Calculated properties

Formula; Space group; System; Method; Remark; Result
ZnSnBr₆; -; two-dimensional crystal, +2% biaxial strain in its plane; RPBE+D3; -; calculated energy gap 1.99 eV
Mg2GeSiN4; Pc; -; r2SCAN; -; "minimum optical phonon frequency ω_min at the Γ point (imaginary modes negative) 176.5 cm^-1; direction-averaged optical dielectric constant 4.343; isotropically averaged refractive index n(λ → ∞) 2.084"
CrPtO2; C2/m; +2% biaxial strain in the (010) plane; PBE; -; highest spin moment of any atom 2.614 μB
MgCu5S6; Cm; -; PBE; -; average nearest-neighbor distance at the 4-coordinate Cu site 2.272 Å
SnGe₂SiO₈; Immm, No. 71; -; rigid-ion Morse (force field); -; "Voigt–Reuss–Hill shear modulus 140.1 GPa; E_VRH 355.9 GPa"
PdSeS; P2₁/c, No. 14; +0.5% uniaxial strain along [001]; rVV10; -; atomic volume 21.4 Å³ per atom
MoTaSe₂Te₂; P3m1, No. 156; -; PBEsol; -; calculated energy gap 0.00 eV
SnMgO₂; Cm, No. 8; -; r2SCAN+D3(BJ); doubtful: it includes the strain energy of another functional's geometry; formation enthalpy -2.09 eV/atom
TiW₆; Fmmm, No. 69; -; PBEsol; -; formation enthalpy -0.03 eV/atom
SrHgPCl; Pmm2, No. 25; -; r2SCAN+D3(BJ)-ATM; without LO-TO splitting; highest phonon wavenumber at q = 0 (without LO–TO splitting) 355 cm^-1
YSc2Al3N6; C2; -; PET-OMat-S (machine-learned potential); -; atomic volume 10.7 Å³ per atom
molybdenum(IV) selenide; Pa-3, No. 205; at 3 GPa; WC; -; net magnetization 0.57 Bohr magnetons per atom
AlBAsSb; R3m, No. 160; -0.75% biaxial strain in the (0001) plane; r2SCAN; -; atomic volume 21.0 Å³ per atom
CuGaSSe; Cc, No. 9; at 2 GPa; PBEsol; -; hole effective mass (harmonic mean over directions) 0.242 m_0
lanthanum zinc titanate; R-3, No. 148; -3% biaxial strain in the (0001) plane, other dimensions held; PBEsol; -; "average distance from each atom to its closest neighbor 2.007 Å; min. Zn–1NN distance 2.010 Å; maximum distance from Zn to its first-shell neighbors 2.010 Å"
RuAl₄; C2/m, No. 12; at 10 GPa; LDA; -; DOS within ~0.2 eV of EF 0.288 states/eV per atom